GGA-PBEsol gives Ru2NiAl (Fm-3m) (at 8 GPa) an a-axis length of 5.803 Å, a mass density of 9.784 g cm⁻³, a ⟨d$_{NN}$⟩ of 2.513 Å, a smallest first-neighbour distance of nickel of 2.513 Å, a first-shell Ni bond distance (max.) of 2.513 Å and a volume strain ε$_V$ of -2.979 %.